DFT results

[r2SCAN] Sc3WRu4 (Im-3m), (211) surface: surface energy = 2.47 J/m²
[r2SCAN+rVV10] KBa6SrBi3Te3 (R3), (01-12) surface (remark: may be polar): surface energy = 0.62 J/m²
[r2SCAN] NaLi4Mg4Zn5BeAl5Te20 (I-4), (111) surface: surface energy = 0.44 J/m²
[r2SCAN] Mg3BeGa5 (01-12) (P321): surface energy = 0.94 J/m²
[r2SCAN] CaNd3Ru4O12 (001) (Pm): surface energy = 1.46 J/m²
[r2SCAN+rVV10] Rb2Na (10-10) (P6_3/mmc): surface energy = 0.07 J/m²
[r2SCAN] Ti6NbV7S26 (11-20) (P-3): surface energy = 0.39 J/m²
[r2SCAN] Li6Cu4Be5Sn4SiS20 (101) (I-4) (remark: may be polar): surface energy = 0.67 J/m²
[r2SCAN] LaRu2ZnP (P4/nmm), (111) surface: surface energy = 1.55 J/m²
[r2SCAN] α-Al2O3 (10-17) (R-3c): surface energy = 2.20 J/m² [measured: Al2O3 (R-3c): mean surface energy = 1 J/m² (from equilibrium with liquid nickel, sessile drop)]
[r2SCAN] WMoO6 (11-20) (R3m): surface energy = 0.75 J/m²
[r2SCAN] Cd2SnGeP4 (I-4), (102) surface: surface energy = 0.74 J/m²
[r2SCAN] Sc2Mg3Sn3 (0001) (P6_3/mcm): surface energy = 0.81 J/m²
[r2SCAN+rVV10] Ti16N17 (0001) (P-6m2): surface energy = 0.16 J/m²
[r2SCAN+U+rVV10] RbMoReO7 (010) (Cmc2_1): surface energy = 0.24 J/m²
[r2SCAN+rVV10] ScSBr (Pmmn), (001) surface: surface energy = 0.11 J/m²
[r2SCAN] spinel Hf3N4 (100) (remark: may be polar): surface energy = 2.41 J/m²
[r2SCAN] AlZrF7 (10-2) (P2_1/c): surface energy = 0.82 J/m²
[r2SCAN] KBaScWO6 (210) (P4/nmm): surface energy = 1.11 J/m²
[r2SCAN] NbMnCo2 (001) (P4/mmm): surface energy = 2.26 J/m²
[r2SCAN+rVV10] CHP (R3m), (01-18) surface (remark: may be polar): surface energy = 0.99 J/m²
[r2SCAN+rVV10] Mg4ZnO5 (10-1) (C2/m): surface energy = 1.22 J/m²
[r2SCAN] KIrPtSiAs (001) (Imm2): surface energy = 0.35 J/m²
[r2SCAN] Ta2WRe4Al (314) (I4/mmm): surface energy = 3.44 J/m²
[r2SCAN] Ca4Cu3Ga (011) (Pmc2_1), different surface termination: surface energy = 0.72 J/m²
[r2SCAN+rVV10] Hf3Te4 (10-10) (P6_3/m): surface energy = 0.72 J/m²
[r2SCAN] MgWO4 (010) (P-1): surface energy = 0.50 J/m²
[r2SCAN] MgMo6O12 (10-10) (R-3) (remark: may be polar): surface energy = 1.13 J/m²
[r2SCAN] FeCo2Si3 (131) (Cmmm): surface energy = 1.41 J/m²
[r2SCAN] Ba16CaPt7O24 (110) (Amm2) (remark: perhaps lowered by a distortion): surface energy = 1.52 J/m²
[r2SCAN] Mg2HgAs2 (010) (Ibca) (remark: perhaps lowered by a distortion): surface energy = 0.53 J/m²
[r2SCAN] Lu2Hf3 (10-1) (P2_1/m): surface energy = 1.48 J/m²